Computed values

[r2SCAN] Pd12CuSn3 in P4/mmm, Ge substituting for Sn (site 1 of 2), 1 in 6: ΔE_sub = 0.39 eV
[TASK] KHBr2 in I4/mcm, (100)-oriented surface, 10.9 Å thin film: ionisation energy = 7.21 eV
[MACE-MPA-0 (machine-learned potential)] ordered Hf0.5Zr0.5IrW in Imm2: polycrystalline shear modulus in the Voigt-Reuss-Hill approximation = 98.22 GPa, E_Hill = 260.9 GPa, highest Γ-point phonon frequency of the simulation cell = 195.3 1/cm, νH = 0.328, longitudinal wave velocity of the polycrystalline aggregate = 4.875 km/s, polycrystalline transverse sound velocity = 2.466 km/s
[PBEsol] Rb2KAg3C6 in C2/m: volume per atom = 25.0 Å3/atom
[PBEsol] ScFeSi in P4/nmm, (100) surface, 5.8 Å film: calculated bandgap energy = 0.00 eV
[EAM (force field)] CoPd3Ni3 in Imm2 (remark: without LO-TO splitting): ω_max(Γ) = 262 1/cm
[MACE-MPA-0 (machine-learned potential)] Ga8NP7 in R3, neutral Ga-on-P antisite (site 3 of 3), 32-atom cell, from the pure elements: ΔEf = 0.68 eV
[HSE06] BaScAgS2Se in Cmcm: a-axis length = 4.040 Å, unit-cell edge length b = 13.87 Å, c-axis lattice parameter = 10.27 Å, density = 5.000 g/cc, ⟨dNN⟩ = 2.640 Å, shortest interatomic contact = 2.463 Å